First-principles data

Task: estimate the ωB97X-D3(BJ) result for gaseous BeBr⁻ (singlet, anion of: beryllium monobromide).
Answer: zero point energy (ZPE) 0.026 eV and harmonic frequency ωe 420 cm^-1

Task: estimate the ωB97X-D3(BJ) result for gaseous ScCl3(OMe2)⁺ (doublet, cation of: trichloro(dimethyl ether)scandium).
Answer: zero point energy (ZPE) 2.343 eV

Task: estimate the ωB97X-D3(BJ) result for gaseous NiHI⁺ (doublet, rearranged, cation of: hydridoiodonickel).
Answer: zero point energy (ZPE) 0.186 eV

Q: What does ωB97X-D3(BJ) give for gaseous GaMe(NEt2)⁻ (singlet, anion of: (diethylamido)(methyl)gallium)?
A: The zero point energy (ZPE) is 4.688 eV.

Q: What does ωB97X-D3(BJ) give for gaseous BaS⁻ (doublet, anion of: barium monosulfide)?
A: The zero point energy (ZPE) is 0.023 eV and the harmonic frequency ωe is 378 cm^-1.

Task: estimate the ωB97X-D3(BJ) result for gaseous CHFCl2 (name: dichlorofluoromethane).
Answer: zero point energy (ZPE) 0.598 eV, minimum harmonic frequency ω_min 283 cm^-1 and max. harmonic vib. freq. 3180 cm^-1

Task: estimate the ωB97X-D3(BJ) result for gaseous ZrH3(SH)⁺ (doublet, rearranged, cation of: trihydrido(sulfanyl)zirconium).
Answer: zero point energy (ZPE) 0.785 eV, minimum harmonic frequency ω_min 163 cm^-1 and max. harmonic vib. freq. 3780 cm^-1

Task: estimate the ωB97X-D3(BJ) result for gaseous SiH(OH)2⁺ (singlet, cation of: hydridodihydroxosilicon).
Answer: zero point energy (ZPE) 1.004 eV, minimum harmonic frequency ω_min 325 cm^-1 and max. harmonic vib. freq. 3874 cm^-1